Relaxed structures from a DFT study of interstitial Ti at the Lomer edge dislocation in Ge (Fd-3m)

They can include metastable forms and reference structures, such as a clean host or a free molecule. Learned potentials proposed many of the starting structures, and made any amorphous part.

The defect in the dipole's cell (Ge560Ti, charge -1, net moment 0.7 μB), relaxed in r2SCAN:
561
Lattice="19.962 -20.1924 -2.0262 19.9653 20.1924 1.9898 0 0 16.0607" pbc="T T T"
Ge 20.16 -17.927 0.048
Ge 18.224 -16.514 0.003
Ge 22.237 -16.518 0.004
Ge 20.498 -12.264 -0.014
Ge 24.51 -12.261 -0.019
Ge 16.589 -12.218 -0.015
Ge 12.662 -12.098 -0.012
Ge 10.647 -10.773 -0.011
Ge 14.663 -10.772 -0.014
Ge 18.559 -10.796 -0.015
Ge 22.503 -10.816 -0.02
Ge 26.569 -10.846 -0.024
Ge 8.643 -6.776 -0.008
Ge 12.638 -6.776 -0.012
Ge 16.512 -6.613 -0.014
Ge 20.38 -6.497 -0.019
Ge 24.397 -6.462 -0.023
Ge 32.514 -6.399 -0.03
Ge 28.491 -6.348 -0.026
Ge 10.641 -5.478 -0.01
Ge 6.779 -5.265 -0.008
Ge 14.502 -5.268 -0.012
Ge 18.345 -5.059 -0.016
Ge 34.637 -5.098 -0.032
Ge 22.314 -5.036 -0.02
Ge 26.356 -4.965 -0.024
Ge 30.506 -4.819 -0.027
Ti 35.359 -1.879 -0.034
Ge 9.418 -1.312 -0.01
Ge 11.905 -1.317 -0.011
Ge 5.69 -0.816 -0.004
Ge 15.654 -0.822 -0.015
Ge 33.041 -0.805 -0.032
Ge 1.712 -0.736 -0.002
Ge 19.678 -0.746 -0.018
Ge 23.71 -0.695 -0.021
Ge 27.81 -0.56 -0.025
Ge 38 -0.461 -0.04
Ge 37.333 -1.876 1.848
Ge 34.7 -3.577 1.924
Ge 19.736 -19.397 2.003
Ge 18.383 -15.111 2.007
Ge 22.378 -15.113 2.013
Ge 20.416 -13.681 2
Ge 24.455 -13.711 1.997
Ge 16.524 -13.588 1.994
Ge 10.644 -9.435 1.997
Ge 14.659 -9.431 1.994
Ge 18.554 -9.402 1.993
Ge 22.493 -9.369 1.99
Ge 26.554 -9.354 1.988
Ge 30.575 -9.367 1.993
Ge 8.631 -8.108 1.999
Ge 12.655 -8.108 1.995
Ge 16.582 -7.983 1.994
Ge 20.48 -7.922 1.991
Ge 24.489 -7.922 1.988
Ge 28.555 -7.847 1.99
Ge 10.65 -4.176 1.997
Ge 6.881 -3.903 1.999
Ge 14.423 -3.907 1.997
Ge 18.164 -3.642 1.991
Ge 22.129 -3.604 1.988
Ge 26.209 -3.506 1.985
Ge 30.428 -3.332 2.013
Ge 8.882 -2.598 1.997
Ge 12.423 -2.604 1.999
Ge 5.211 -2.21 2.001
Ge 16.096 -2.219 1.993
Ge 20.036 -2.153 1.99
Ge 24.036 -2.114 1.989
Ge 32.689 -2.117 2.024
Ge 28.159 -1.982 1.988
Ge 8.299 1.976 2.004
Ge 13.021 1.971 1.994
Ge 4.147 2.13 2.011
Ge 17.184 2.115 1.99
Ge 21.2 2.159 1.987
Ge 25.154 2.219 1.985
Ge 36.16 2.217 1.951
Ge 28.847 2.594 1.975
Ge 32.419 2.56 1.983
Ge 10.656 3.244 2
Ge 6.331 3.507 2.005
Ge 14.989 3.499 1.994
Ge 19.097 3.607 1.99
Ge 23.08 3.644 1.987
Ge 26.84 3.898 1.98
Ge 34.431 3.864 1.959
Ge 30.642 4.145 1.972
Ge 8.617 7.821 2
Ge 12.665 7.825 1.996
Ge 16.746 7.927 1.992
Ge 20.759 7.928 1.987
Ge 24.664 7.982 1.983
Ge 28.6 8.094 1.979
Ge 10.634 9.325 1.997
Ge 14.672 9.346 1.995
Ge 18.746 9.379 1.99
Ge 22.69 9.405 1.985
Ge 26.594 9.42 1.982
Ge 24.727 13.588 1.983
Ge 20.831 13.718 1.988
Ge 16.779 13.756 1.993
Ge 22.888 15.143 1.986
Ge 18.888 15.19 1.989
Ge 33.35 -0.61 3.943
Ge 35.623 0.822 3.946
Ge 20.08 -18.008 4.009
Ge 18.177 -16.551 3.996
Ge 22.178 -16.568 4.001
Ge 20.495 -12.261 4.006
Ge 24.511 -12.257 4.003
Ge 16.584 -12.216 4.001
Ge 12.662 -12.105 3.998
Ge 14.659 -10.771 4.002
Ge 18.556 -10.796 4.001
Ge 22.502 -10.815 4.001
Ge 26.571 -10.845 3.999
Ge 8.646 -6.778 4.008
Ge 12.639 -6.776 4.003
Ge 16.514 -6.612 4.002
Ge 20.384 -6.495 3.998
Ge 24.41 -6.457 3.995
Ge 28.515 -6.344 4.007
Ge 32.627 -6.318 3.985
Ge 10.642 -5.478 4.005
Ge 6.783 -5.266 4.007
Ge 14.504 -5.269 4.004
Ge 18.348 -5.059 3.999
Ge 22.321 -5.036 3.996
Ge 26.375 -4.965 3.995
Ge 34.786 -4.953 3.979
Ge 30.546 -4.827 4.015
Ge 9.405 -1.311 4.006
Ge 11.896 -1.313 4.005
Ge 5.65 -0.816 4.011
Ge 15.653 -0.821 4
Ge 1.627 -0.733 4.012
Ge 19.679 -0.746 3.998
Ge 23.711 -0.694 3.996
Ge 27.809 -0.556 3.995
Ge 37.553 -0.626 3.954
Ge 7.878 0.559 4.01
Ge 13.427 0.556 4.002
Ge 3.78 0.707 4.013
Ge 17.527 0.699 3.998
Ge 21.56 0.752 3.996
Ge 25.588 0.823 3.995
Ge 29.361 1.301 3.982
Ge 31.856 1.287 3.991
Ge 10.652 4.778 4.008
Ge 6.451 4.965 4.015
Ge 14.854 4.961 4.002
Ge 18.914 5.041 3.997
Ge 22.894 5.063 3.993
Ge 34.488 5.239 3.969
Ge 26.748 5.261 3.988
Ge 30.622 5.456 3.978
Ge 8.601 6.31 4.011
Ge 12.696 6.311 4.006
Ge 16.823 6.46 4
Ge 20.855 6.5 3.996
Ge 24.735 6.609 3.99
Ge 28.622 6.758 3.984
Ge 32.622 6.753 3.978
Ge 14.665 10.849 4.003
Ge 18.742 10.834 3.996
Ge 22.686 10.803 3.991
Ge 26.591 10.763 3.99
Ge 24.665 12.213 3.99
Ge 12.621 12.329 4.023
Ge 16.732 12.28 3.994
Ge 20.753 12.285 3.993
Ge 19.114 16.643 3.979
Ge 23.102 16.564 3.992
Ge 21.231 18.056 3.993
Ge 19.698 -19.426 6.005
Ge 18.357 -15.136 6.006
Ge 22.353 -15.139 6.003
Ge 20.397 -13.698 6.004
Ge 24.437 -13.729 6
Ge 16.518 -13.588 6.009
Ge 10.647 -9.441 6.013
Ge 14.657 -9.43 6.01
Ge 18.554 -9.401 6.008
Ge 22.497 -9.363 6.004
Ge 26.562 -9.348 6.006
Ge 30.599 -9.341 5.997
Ge 8.634 -8.112 6.014
Ge 12.654 -8.108 6.011
Ge 16.581 -7.983 6.009
Ge 20.482 -7.921 6.006
Ge 24.496 -7.919 6.003
Ge 28.565 -7.845 6.008
Ge 10.645 -4.176 6.013
Ge 6.871 -3.903 6.014
Ge 14.421 -3.905 6.011
Ge 18.17 -3.642 6.006
Ge 22.146 -3.602 6.003
Ge 26.255 -3.499 5.999
Ge 34.954 -3.474 5.98
Ge 30.59 -3.253 5.995
Ge 8.874 -2.599 6.013
Ge 12.418 -2.602 6.013
Ge 5.194 -2.216 6.016
Ge 16.098 -2.218 6.008
Ge 20.045 -2.153 6.005
Ge 24.06 -2.111 6.003
Ge 37.165 -2.08 5.955
Ge 28.225 -1.976 5.999
Ge 32.967 -1.974 5.987
Ge 8.285 1.974 6.018
Ge 13.017 1.972 6.01
Ge 4.119 2.119 6.023
Ge 17.182 2.115 6.005
Ge 21.197 2.16 6.003
Ge 25.146 2.221 6.001
Ge 36.063 2.207 5.976
Ge 28.836 2.591 5.992
Ge 32.389 2.585 5.993
Ge 10.649 3.242 6.014
Ge 6.313 3.499 6.018
Ge 14.986 3.499 6.009
Ge 19.094 3.608 6.006
Ge 23.074 3.647 6.003
Ge 26.832 3.899 5.996
Ge 34.391 3.895 5.989
Ge 30.614 4.16 5.991
Ge 8.615 7.819 6.024
Ge 12.668 7.826 6.014
Ge 16.747 7.927 6.008
Ge 20.759 7.93 6.002
Ge 24.664 7.982 5.998
Ge 28.601 8.091 5.993
Ge 10.632 9.319 6.024
Ge 14.676 9.348 6.012
Ge 18.746 9.381 6.004
Ge 22.691 9.406 5.999
Ge 26.595 9.419 5.996
Ge 30.614 9.415 5.992
Ge 24.733 13.586 5.997
Ge 20.844 13.724 5.994
Ge 16.816 13.76 5.991
Ge 22.897 15.143 5.997
Ge 18.903 15.195 5.983
Ge 20.079 -18.009 8.001
Ge 18.177 -16.551 8.015
Ge 22.177 -16.569 8.004
Ge 20.495 -12.262 8.005
Ge 24.51 -12.261 8
Ge 16.584 -12.217 8.016
Ge 12.662 -12.105 8.023
Ge 26.569 -10.852 8.001
Ge 14.659 -10.772 8.017
Ge 18.556 -10.797 8.014
Ge 22.502 -10.817 8.004
Ge 8.647 -6.778 8.021
Ge 12.64 -6.776 8.019
Ge 16.516 -6.611 8.016
Ge 20.389 -6.494 8.012
Ge 24.421 -6.453 8.008
Ge 28.547 -6.317 8.004
Ge 32.655 -6.304 8
Ge 10.643 -5.478 8.02
Ge 6.783 -5.266 8.022
Ge 14.505 -5.268 8.018
Ge 18.352 -5.059 8.014
Ge 22.329 -5.035 8.011
Ge 26.391 -4.96 8.007
Ge 34.817 -4.941 7.997
Ge 30.595 -4.784 8.003
Ge 9.401 -1.311 8.021
Ge 11.893 -1.312 8.02
Ge 5.64 -0.819 8.025
Ge 15.653 -0.821 8.015
Ge 1.61 -0.74 8.028
Ge 19.681 -0.746 8.013
Ge 23.716 -0.694 8.01
Ge 37.506 -0.684 7.994
Ge 27.821 -0.558 8.006
Ge 33.39 -0.561 7.999
Ge 7.869 0.557 8.024
Ge 13.426 0.556 8.017
Ge 3.765 0.7 8.028
Ge 17.527 0.698 8.013
Ge 21.562 0.752 8.01
Ge 25.593 0.823 8.008
Ge 35.623 0.823 7.997
Ge 29.361 1.305 8.003
Ge 31.855 1.303 8.002
Ge 10.649 4.776 8.022
Ge 6.441 4.958 8.027
Ge 14.854 4.96 8.017
Ge 18.914 5.043 8.013
Ge 22.89 5.066 8.01
Ge 26.744 5.262 8.005
Ge 34.474 5.255 8
Ge 30.613 5.461 8.002
Ge 8.595 6.302 8.026
Ge 12.697 6.309 8.02
Ge 16.823 6.461 8.016
Ge 20.853 6.504 8.012
Ge 24.732 6.611 8.007
Ge 28.615 6.762 8.004
Ge 32.609 6.762 8
Ge 18.745 10.841 8.008
Ge 22.686 10.806 8.005
Ge 26.593 10.76 8.005
Ge 14.678 10.856 8.017
Ge 24.668 12.213 8.005
Ge 16.739 12.293 8.008
Ge 20.756 12.292 8.003
Ge 12.658 12.364 8.022
Ge 19.101 16.604 8.007
Ge 23.084 16.558 8.008
Ge 21.208 18.049 8.006
Ge 19.733 -19.398 10.006
Ge 18.383 -15.112 10.006
Ge 22.376 -15.115 9.994
Ge 20.415 -13.682 10.009
Ge 24.453 -13.715 10.003
Ge 16.524 -13.588 10.023
Ge 10.644 -9.435 10.028
Ge 14.66 -9.431 10.024
Ge 18.556 -9.402 10.021
Ge 22.496 -9.369 10.013
Ge 26.558 -9.356 10.004
Ge 30.598 -9.343 10.005
Ge 8.631 -8.108 10.03
Ge 12.655 -8.108 10.026
Ge 16.583 -7.984 10.023
Ge 20.483 -7.923 10.019
Ge 24.494 -7.923 10.012
Ge 28.562 -7.849 9.998
Ge 10.645 -4.175 10.028
Ge 6.871 -3.903 10.03
Ge 14.421 -3.906 10.025
Ge 18.169 -3.642 10.021
Ge 22.146 -3.602 10.017
Ge 26.253 -3.498 10.013
Ge 34.953 -3.474 10.015
Ge 30.59 -3.252 10.009
Ge 8.874 -2.599 10.028
Ge 12.418 -2.602 10.027
Ge 5.194 -2.215 10.033
Ge 16.097 -2.219 10.023
Ge 20.044 -2.153 10.02
Ge 24.059 -2.112 10.017
Ge 37.165 -2.081 10.031
Ge 28.224 -1.975 10.013
Ge 32.967 -1.974 10.01
Ge 8.284 1.972 10.03
Ge 13.018 1.971 10.024
Ge 4.118 2.118 10.034
Ge 17.183 2.115 10.02
Ge 21.197 2.159 10.018
Ge 25.147 2.222 10.014
Ge 36.064 2.206 10.019
Ge 28.836 2.591 10.014
Ge 32.389 2.585 10.011
Ge 10.65 3.24 10.027
Ge 6.31 3.496 10.03
Ge 14.988 3.498 10.024
Ge 19.095 3.608 10.02
Ge 23.074 3.646 10.016
Ge 26.832 3.899 10.013
Ge 34.391 3.895 10.011
Ge 30.614 4.16 10.013
Ge 8.621 7.824 10.028
Ge 12.672 7.829 10.025
Ge 16.749 7.931 10.022
Ge 20.757 7.934 10.018
Ge 24.662 7.985 10.015
Ge 28.6 8.092 10.015
Ge 10.642 9.33 10.026
Ge 14.68 9.354 10.025
Ge 18.745 9.389 10.021
Ge 22.688 9.411 10.016
Ge 26.595 9.42 10.015
Ge 30.613 9.416 10.013
Ge 24.734 13.586 10.013
Ge 20.853 13.713 10.018
Ge 16.824 13.752 10.023
Ge 22.898 15.14 10.016
Ge 18.913 15.175 10.02
Ge 20.16 -17.93 11.963
Ge 18.224 -16.516 12.009
Ge 22.236 -16.52 12.002
Ge 20.498 -12.264 12.023
Ge 24.509 -12.262 12.018
Ge 16.589 -12.219 12.032
Ge 12.662 -12.098 12.034
Ge 10.647 -10.773 12.035
Ge 14.663 -10.772 12.032
Ge 18.559 -10.797 12.029
Ge 22.503 -10.817 12.022
Ge 26.57 -10.849 12.015
Ge 8.645 -6.776 12.037
Ge 12.64 -6.776 12.033
Ge 16.515 -6.613 12.031
Ge 20.385 -6.497 12.026
Ge 24.409 -6.46 12.019
Ge 28.514 -6.345 12
Ge 32.626 -6.319 12.015
Ge 10.642 -5.477 12.035
Ge 6.782 -5.265 12.038
Ge 14.504 -5.269 12.032
Ge 18.349 -5.06 12.029
Ge 22.322 -5.037 12.025
Ge 26.374 -4.966 12.017
Ge 34.785 -4.954 12.015
Ge 30.545 -4.828 11.989
Ge 9.405 -1.311 12.035
Ge 11.896 -1.313 12.034
Ge 5.649 -0.817 12.041
Ge 15.653 -0.822 12.03
Ge 1.626 -0.732 12.043
Ge 19.679 -0.746 12.027
Ge 23.712 -0.694 12.024
Ge 27.809 -0.556 12.016
Ge 37.551 -0.628 12.034
Ge 7.877 0.559 12.038
Ge 13.428 0.555 12.031
Ge 3.779 0.706 12.043
Ge 17.526 0.698 12.027
Ge 21.561 0.751 12.025
Ge 25.588 0.824 12.021
Ge 35.622 0.822 12.048
Ge 29.36 1.3 12.023
Ge 31.855 1.287 12.013
Ge 10.653 4.778 12.033
Ge 6.45 4.962 12.033
Ge 14.856 4.961 12.03
Ge 18.915 5.042 12.027
Ge 22.893 5.064 12.024
Ge 34.488 5.239 12.031
Ge 26.747 5.262 12.021
Ge 30.622 5.457 12.026
Ge 8.6 6.305 12.031
Ge 12.699 6.311 12.031
Ge 16.824 6.462 12.03
Ge 20.854 6.503 12.025
Ge 24.734 6.611 12.021
Ge 28.621 6.758 12.024
Ge 32.621 6.752 12.022
Ge 18.744 10.841 12.033
Ge 22.685 10.807 12.026
Ge 26.591 10.763 12.022
Ge 14.677 10.856 12.034
Ge 24.666 12.215 12.023
Ge 16.739 12.293 12.038
Ge 20.755 12.292 12.032
Ge 12.656 12.363 12.03
Ge 19.101 16.604 12.034
Ge 23.083 16.558 12.026
Ge 21.208 18.048 12.028
Ge 33.35 -0.61 12.054
Ge 20.015 -19.208 14.037
Ge 18.387 -15.122 14.036
Ge 22.372 -15.12 14.033
Ge 20.413 -13.683 14.034
Ge 24.452 -13.717 14.03
Ge 16.528 -13.593 14.039
Ge 10.644 -9.434 14.043
Ge 14.66 -9.431 14.039
Ge 18.555 -9.403 14.037
Ge 22.493 -9.37 14.031
Ge 26.554 -9.354 14.024
Ge 30.575 -9.366 14.011
Ge 8.631 -8.108 14.045
Ge 12.655 -8.107 14.041
Ge 16.583 -7.984 14.039
Ge 20.481 -7.923 14.034
Ge 24.489 -7.922 14.029
Ge 28.555 -7.847 14.018
Ge 10.65 -4.176 14.043
Ge 6.88 -3.902 14.046
Ge 14.423 -3.907 14.04
Ge 18.164 -3.643 14.036
Ge 22.129 -3.605 14.032
Ge 26.209 -3.508 14.026
Ge 30.425 -3.335 13.993
Ge 8.882 -2.598 14.044
Ge 12.423 -2.604 14.04
Ge 16.097 -2.219 14.038
Ge 20.036 -2.153 14.035
Ge 24.036 -2.114 14.031
Ge 32.688 -2.118 13.973
Ge 28.159 -1.984 14.022
Ge 8.299 1.976 14.043
Ge 13.021 1.971 14.039
Ge 4.147 2.13 14.045
Ge 17.184 2.115 14.034
Ge 21.2 2.159 14.032
Ge 25.153 2.22 14.03
Ge 36.16 2.217 14.043
Ge 28.846 2.594 14.03
Ge 32.419 2.56 14.02
Ge 10.657 3.244 14.04
Ge 6.332 3.506 14.042
Ge 14.989 3.499 14.038
Ge 19.097 3.608 14.035
Ge 23.079 3.645 14.032
Ge 26.839 3.899 14.028
Ge 34.431 3.864 14.041
Ge 30.642 4.145 14.032
Ge 8.615 7.817 14.037
Ge 12.668 7.825 14.039
Ge 16.747 7.927 14.037
Ge 20.759 7.93 14.033
Ge 24.663 7.983 14.03
Ge 28.6 8.094 14.029
Ge 10.632 9.319 14.031
Ge 14.676 9.348 14.039
Ge 18.746 9.381 14.037
Ge 22.69 9.407 14.032
Ge 26.594 9.421 14.029
Ge 24.732 13.588 14.03
Ge 20.843 13.725 14.043
Ge 22.896 15.144 14.036
Ge 34.697 -3.58 14.072
Ge 5.21 -2.21 14.051
Ge 37.329 -1.878 14.138
Ge 16.816 13.76 14.056
Ge 18.902 15.195 14.057
Ge 13.43 0.556 16.047
Ge 17.527 0.699 16.043
Ge 21.56 0.751 16.04
Ge 25.589 0.819 16.038
Ge 35.882 0.801 16.026
Ge 29.366 1.297 16.033
Ge 31.867 1.285 16.032
Ge 14.855 4.96 16.046
Ge 18.915 5.041 16.043
Ge 22.894 5.062 16.039
Ge 26.747 5.262 16.035
Ge 34.482 5.252 16.03
Ge 30.624 5.459 16.032
Ge 12.697 6.31 16.048
Ge 16.823 6.46 16.045
Ge 20.855 6.5 16.041
Ge 24.735 6.609 16.036
Ge 28.621 6.758 16.034
Ge 32.617 6.763 16.031
Ge 14.665 10.849 16.048
Ge 18.742 10.834 16.045
Ge 22.686 10.804 16.039
Ge 26.59 10.764 16.036
Ge 24.665 12.214 16.037
Ge 12.622 12.33 16.03
Ge 20.753 12.286 16.043
Ge 23.1 16.565 16.043
Ge 21.23 18.058 16.042
Ge 7.902 0.564 16.054
Ge 3.835 0.716 16.058
Ge 10.652 4.776 16.05
Ge 6.452 4.963 16.054
Ge 8.602 6.309 16.051
Ge 16.732 12.28 16.052
Ge 19.112 16.644 16.062
